Task: estimate the rev-vdW-DF2//r²SCAN+rVV10 result for MnCp2 adsorbed on α-cristobalite SiO2(101) with 4.9 single silanols per nm² (coverage 0.61 per nm², intact) (remark: the same calculation in r2SCAN+rVV10 missed its lab check).
Answer: electronic adsorption energy ΔE_ads, exothermic negative -0.71 eV

Task: estimate the r²SCAN with HSE06 band edges result for B-site Zr in Al7BN8 (Cm) (ordered phase of the alloy) (remark: a charge may not be stable; the carriers may be the host's own; this method missed its lab check).
Answer: lowest stable charge state -1 e

Task: estimate the r2SCAN result for a substitutional C dopant complexed with a substitutional N dopant in Si (charge 0, C3v symmetry, atom: the defect's C, with 3 Si as neighbours).
Answer: largest eigenvalue of the on-site force-constant matrix (all other atoms held fixed) 19.8 eV/Å², middle eigenvalue of the on-site force-constant matrix with all other atoms held fixed 19.6 eV/Å² and self-force constant along the softest principal axis with the rest of the lattice frozen 5.76 eV/Å²

Q: What does RPBE//rev-vdW-DF2 give for the surface reaction C2H5* → CH3CH* + H* on the Si-terminated MnP-type RhSi(011) surface (axes b < a < c) (remark: not checked against measurements)?
A: The ΔE_rxn (species adsorbed separately) is 0.85 eV.

Task: estimate the harmonic transition-state theory on RPBE//rev-vdW-DF2 result for the reaction Ru(CH2CHCHCH2)(PhEt)* + O* → Ru(PhEt)* + CH2CHCHCH2O* on Ru(10-15) (PhEt: ethylbenzene) (remark: only an estimate, as no saddle converged).
Answer: log10(kf/s⁻¹) at 200 °C, per site at unit coverages 0.3, log10(kf/s⁻¹) at 300 °C, per site at unit coverages 2.4, log10(kf/s⁻¹) at 400 °C, per site at unit coverages 3.9 and lg(k_rev/s⁻¹) at 300 °C, site-normalised, unit coverages -2.7

Task: estimate the HSE06 ΔSCF on r²SCAN geometries result for an O atom (of a hydroxyl; neighbours Zn at 1.91 Å (which has 4 O), Zn at 2.03 Å (4 O), In at 2.28 Å (6 O); H at 1.017 Å; 1.02 Å from the defect) at interstitial H (charge -1; as a hydroxyl; nearest metals Zn at 2.4 Å, In at 2.5 Å, Zn at 2.7 Å, Zn at 2.7 Å and In at 2.9 Å) in amorphous In-Ga-Zn oxide (In:Ga:Zn = 2:1:2) (remark: a learned potential made the glass; metals trap two of the electrons, and in HSE06 such forms are almost never as stable as charge +1; includes a lasting rearrangement of the glass; without the cell's charged background, about 0.2 eV higher per unit of positive charge).
Answer: O 1s binding energy relative to the average for oxygen in the defect-free film 1.61 eV

Task: estimate the rev-vdW-DF2 result for bromine adatom layer on the aluminum-terminated Al3Ta(110) surface (periodic surface cell of 1.4 square nanometres).
Answer: work function at a coverage of 0.7 per nm² 4.29 eV, Δq_Bader per adsorbate (mean, negative for electron gain) at 0.7 nm⁻² -0.81 e, work function at a coverage of 2.9 per nm² 4.83 eV, Δq_Bader per adsorbate (mean, negative for electron gain) at 2.9 nm⁻² -0.80 e, work function at a coverage of 4.3 per nm² 5.02 eV and Δq_Bader per adsorbate (mean, negative for electron gain) at 4.3 nm⁻² -0.79 e

Q: What does HSE06 on r²SCAN geometries give for an In atom (bonded to 6 O at 2.10 to 2.34 Å) in a-InGaZnO (In:Ga:Zn = 3:1:1) (quenched, defect-free, sample ID 3) (remark: such values missed their lab check, which had only other elements; a learned potential made the glass; the sign means little, as η is near 1)?
A: The ¹¹⁵In quadrupole coupling C_Q (eQV_zz/h) is -155 MHz.